1. C15 TiCo2, Mg_Co center, 1 in 16: vdW-DF3-opt1 DOS near EF (about ±0.4 eV) 1.377 states/eV per atom
2. silver tantalum sulfide AgTaS3 (Cmcm), Pt_Ag center, 1 in 6: optB88-vdW DOS near EF (about ±0.4 eV) 0.201 states/eV per atom
3. niobium titanium molybdenum sulfide NbTi2Mo2S10 (Cm), neutral V_Ti center (site 2 of 2), 30-atom cell: vdW-DF-cx (remark: doubtful: the cell, or its vacuum, may be too small for this result) DOS near EF (about ±0.4 eV) 0.459 states/eV per atom
4. ruthenium cobalt silicide RuCo3Si4 (P4/mmm): r²SCAN DOS near EF (about ±0.4 eV) 0.648 states/eV per atom
5. IrCuB (Fdd2), neutral Cu vacancy, 24-atom cell: vdW-DF3-opt1 DOS near EF (about ±0.4 eV) 0.246 states/eV per atom
6. zirconium titanium silver nitride ZrTi2AgN (P4/mmm), Hf_Zr center, 25% Hf: LDA DOS near EF (about ±0.4 eV) 0.824 states/eV per atom
7. La2AgBi (P4/mmm), Cd substituting for Ag, 1 in 8: HSE06 DOS near EF (about ±0.4 eV) 0.701 states/eV per atom
8. barium palladium oxide Ba2PdO3 (Immm): PBEsol DOS near EF (about ±0.4 eV) 0.209 states/eV per atom
9. Pt2Al3 intermetallic (P-3m1): vdW-DF2 DOS near EF (about ±0.4 eV) 0.184 states/eV per atom
10. Hf2TiRh2NiAl3 (Amm2), Pb substituting for Al (10-fold site), 1 in 9: v2-sregTM DOS near EF (about ±0.4 eV) 0.473 states/eV per atom
11. Fe3Ir intermetallic (Fm-3m), Mn_Fe center (next to 8 Fe), 1 in 24: r2SCAN+rVV10 DOS near EF (about ±0.4 eV) 0.475 states/eV per atom, spin polarisation in the vicinity of the Fermi level -28.44 %, total magnetization of the cell 77.24 μB, largest atomic spin magnetic moment 3.594 μB
12. strontium zinc antimonide SrZnSb2 (P4/nmm): optB88-vdW (remark: doubtful) DOS near EF (about ±0.4 eV) 0.171 states/eV per atom
13. PtAu3 intermetallic (P-6m2): r²SCAN (remark: doubtful) DOS near EF (about ±0.4 eV) 0.395 states/eV per atom
14. vanadium aluminum carbide MAX phase (P6_3/mmc): BLYP DOS near EF (about ±0.4 eV) 0.560 states/eV per atom
15. magnesium rhodium silicide MgRh2Si (Fm-3m): MS-B86bl (remark: doubtful) DOS near EF (about ±0.4 eV) 0.325 states/eV per atom
16. Cu8In3Sn intermetallic (Cm): HSE12 DOS near EF (about ±0.4 eV) 0.140 states/eV per atom
17. Y4As3Sb (Cmmm), Ge substituting for Sb, 1 in 4: r2SCAN+SOC DOS near EF (about ±0.4 eV) 0.181 states/eV per atom
18. Cu2ZnSnSe3Te (Cm): r2SCAN+rVV10 DOS near EF (about ±0.4 eV) 0.126 states/eV per atom
19. Hf5S6Te4 (P3m1), Se_S center (site 2 of 6), 1 in 18: r2SCAN+D3(BJ) (remark: doubtful: the average over energy may be far from the value at the Fermi level itself, and can even change the other way) DOS near EF (about ±0.4 eV) 0.206 states/eV per atom
20. HfNi2Si2 (I4/mmm), Mn substituting for Ni, 1 in 10: r2SCAN-L DOS near EF (about ±0.4 eV) 0.540 states/eV per atom
21. Pd14AuBi (P4/mmm), neutral Pd vacancy (site 5 of 5), 32-atom cell: N12 DOS near EF (about ±0.4 eV) 1.375 states/eV per atom
22. Pt2Ni3 intermetallic (I4/mmm): r2SCAN+rVV10 DOS near EF (about ±0.4 eV) 1.123 states/eV per atom, spin polarisation in the vicinity of the Fermi level -61.08 %, largest atomic spin magnetic moment 0.849 μB
23. yttrium cobalt phosphide YCo2P2 (P-3m1): BEEF-vdW DOS near EF (about ±0.4 eV) 0.683 states/eV per atom
24. HfNb2P (Cmcm): PBEsol DOS near EF (about ±0.4 eV) 0.519 states/eV per atom